According to rev-vdW-DF2, an Re atom at an interstitial site inside a suspended 2H-WSe₂ monolayer (remark: the same atoms are lower as another defect; not checked against measurements) has a binding energy of the free neutral atom to the sheet (positive if bound) of 2.17 eV.